LAK on r2SCAN geometries gives an H atom (of a hydroxyl; nearest O at 0.967 and 2.56 Å; its O has Zn at 2.01 Å (which has 5 O), Ga at 2.16 Å (5 O), In at 2.31 Å (5 O)) at interstitial H (charge -1; as a hydroxyl; nearest metals Zn at 2.4 Å, In at 2.5 Å, In at 2.5 Å, Ga at 2.7 Å and Ga at 2.7 Å) in amorphous multicomponent oxide with In, Ga and Zn cations in a mole ratio of 2:3:1 (remark: such values missed their lab check, which had only other elements; a learned potential made the glass; metals trap two of the electrons, and in HSE06 such forms are almost never as stable as charge +1) a C_Q (e²qQ/h) of ²H of 0.290 MHz and an EFG asymmetry parameter η of 0.02.

HSE06 on r2SCAN geometries gives an H atom (neighbours Ga at 1.63 Å (which has 4 O), Ga at 1.78 Å (4 O); nearest O at 2.32 and 2.35 Å) at interstitial H (charge -1; as H on metal; nearest metals Ga at 1.6 Å, Ga at 1.8 Å, Ga at 2.9 Å, Ga at 3.1 Å and In at 3.2 Å) in a-InGaO (In:Ga = 1:2) (remark: such values missed their lab check, which had only other elements; a learned potential made the glass; usually not the lowest form at this charge; includes a lasting rearrangement of the glass) a C_Q (e²qQ/h) of ²H of 0.094 MHz and an EFG asymmetry parameter η of 0.08.

LAK on r2SCAN geometries predicts that an H atom (of a hydroxyl; nearest O at 0.970 and 2.19 Å; its O has Ga at 1.93 Å (which has 5 O), Ga at 1.94 Å (4 O)) at interstitial H (charge +1; as a hydroxyl; nearest metals Ga at 2.5 Å, Ga at 2.5 Å, Zn at 2.9 Å, In at 3.0 Å and In at 3.9 Å) in amorphous multicomponent oxide with In, Ga and Zn cations in a mole ratio of 1:2:1 (remark: such values missed their lab check, which had only other elements; a learned potential made the glass) has a C_Q (e²qQ/h) of ²H of 0.283 MHz and an EFG asymmetry parameter η of 0.09.

LAK on r2SCAN geometries gives an H atom (neighbours Ga at 1.57 Å (which has 3 O), Zn at 1.88 Å (4 O); nearest O at 2.42 and 2.62 Å) at an O vacancy with one H 3.5 Å away (charge -1; as H on metal; the missing O was bonded to 1 Ga and 3 Zn; the metals nearest to the vacant site are Zn at 1.5 Å, Ga at 1.7 Å, Zn at 2.0 Å, In at 3.3 Å and Ga at 3.5 Å) in amorphous multicomponent oxide with In, Ga and Zn cations in a mole ratio of 3:2:1 (remark: such values missed their lab check, which had only other elements; a learned potential made the glass; metals trap two of the electrons, and in HSE06 such forms are almost never as stable as charge +1) a C_Q (e²qQ/h) of ²H of 0.088 MHz and an EFG asymmetry parameter η of 0.15.

DFT (r2SCAN) gives an H atom (neighbours Ga at 1.58 Å (which has 4 O), Ga at 1.92 Å (5 O); nearest O at 2.30 and 2.50 Å) at an O vacancy holding one H (charge -1; as H on metal; the missing O was bonded to 2 Ga; nearest metals Ga at 1.9 Å, Ga at 2.3 Å, Zn at 2.6 Å, Ga at 2.9 Å and Zn at 3.0 Å) in amorphous In-Ga-Zn oxide (In:Ga:Zn = 1:4:1) (remark: such values missed their lab check, which had only other elements; a learned potential made the glass; metals trap two of the electrons, and in HSE06 such forms are almost never as stable as charge +1) a C_Q (e²qQ/h) of ²H of 0.088 MHz and an EFG asymmetry parameter η of 0.14.

LAK on r2SCAN geometries gives an H atom (neighbours Zn at 1.76 Å (which has 3 O), Zn at 1.80 Å (3 O), Zn at 1.91 Å (3 O); nearest O at 2.77 and 2.84 Å) at an O vacancy holding two H (charge +2; as one H on metal and a hydroxyl; the missing O was bonded to 4 Zn; nearest metals Zn at 1.9 Å, Zn at 1.9 Å, Zn at 2.1 Å, Zn at 3.2 Å and Zn at 3.4 Å) in a-InZnO (In:Zn = 1:3) (remark: such values missed their lab check, which had only other elements; a learned potential made the glass) a C_Q (e²qQ/h) of ²H of -0.038 MHz and an EFG asymmetry parameter η of 0.56.

DFT (r2SCAN) predicts that an H atom (neighbours Ga at 1.53 Å (which has 3 O); nearest O at 2.37 and 2.40 Å) at interstitial H (charge -1; as H on metal; nearest metals Ga at 1.5 Å, Ga at 2.7 Å, Ga at 2.8 Å, Ga at 2.9 Å and Ga at 3.1 Å) in a-InGaO (In:Ga = 1:5) (remark: such values missed their lab check, which had only other elements; a learned potential made the glass; usually not the lowest form at this charge) has a C_Q (e²qQ/h) of ²H of 0.081 MHz and an EFG asymmetry parameter η of 0.05.

DFT (r2SCAN) gives an H atom (neighbours In at 1.87 Å (which has 3 O), In at 2.04 Å (5 O), In at 2.41 Å (4 O); nearest O at 2.75 and 2.86 Å) at an O vacancy holding two H (charge 0; as two H on metals; the missing O was bonded to 4 In; nearest metals In at 2.1 Å, In at 2.2 Å, In at 2.4 Å, In at 2.9 Å and In at 3.9 Å) in amorphous In2O3 (remark: such values missed their lab check, which had only other elements; a learned potential made the glass) a C_Q (e²qQ/h) of ²H of 0.040 MHz and an EFG asymmetry parameter η of 0.59.